## CaRh3SnGe in P-6m2
SevenNet-0 (machine-learned potential) results
Γ-point frequency of the computational cell's topmost phonon branch: 282.9 cm⁻¹

## Rb5TlC2O6F2 in Pm
SevenNet-0 (machine-learned potential) results
Γ-point frequency of the computational cell's topmost phonon branch: 1410 cm⁻¹

## ZrS2 in P21/c
GFN1-xTB (tight binding) results
Γ-point frequency of the computational cell's topmost phonon branch: 372.9 cm⁻¹

## Be3Cd2STe4 in Cm
HSE results
Γ-point frequency of the computational cell's topmost phonon branch: 522.1 cm⁻¹
ΔH_mix relative to Be5STe4 (Imm2) and Cd5STe4 (Imm2): 66.86 meV per atom

## Mg3HgTe4 in P-43m
GGA-PBEsol results
Γ-point frequency of the computational cell's topmost phonon branch: 263.5 cm⁻¹
ΔH_mix relative to HgTe (F-43m) and MgTe (F-43m): 9.515 meV per atom

## Sn3GeO8 in R-3
GGA-PBEsol results
Γ-point frequency of the computational cell's topmost phonon branch: 663.8 cm⁻¹
ΔH_mix relative to SnO2 (Pa-3) and GeO2 (Pa-3): 3.677 meV per atom

## K4InIBr4 in I4/m
r²SCAN results
Γ-point frequency of the computational cell's topmost phonon branch: 129.4 cm⁻¹
ΔH_mix relative to K4InBr5 (I4/m) and K4InI5 (I4/m): 4.608 meV per atom

## Nb4Co5Ir3 in P2/m
PET-OMat-S (machine-learned potential) results
Γ-point frequency of the computational cell's topmost phonon branch: 339.0 cm⁻¹

## Mg8Se5S3 in I4/mmm
GGA-PBEsol results
Γ-point frequency of the computational cell's topmost phonon branch: 354.4 cm⁻¹
ΔH_mix relative to MgS (Fm-3m) and MgSe (Fm-3m): 17.88 meV per atom

## KGaTe2 in I4/mcm
HSE results
Γ-point frequency of the computational cell's topmost phonon branch: 229.9 cm⁻¹

## La2SnPbO2 in P4mm
HSE results
Γ-point frequency of the computational cell's topmost phonon branch: 515.8 cm⁻¹
ΔH_mix relative to LaSnO (P4/nmm) and LaPbO (P4/nmm): 3.047 meV per atom

## WTe2 in R3m
r2SCAN+rVV10 results
Γ-point frequency of the computational cell's topmost phonon branch: 244.3 cm⁻¹